First-principles data

Calculations on Cd3ClF5 [R-3m] with hybrid DFT (HSE06) yield a calculated bandgap of 3.87 eV.

Calculations on the (110) facet of praseodymium cadmium nitride Pr3CdN [Pm-3m, #221] with DFT (r2SCAN) yield a workfunction of 2.38 eV.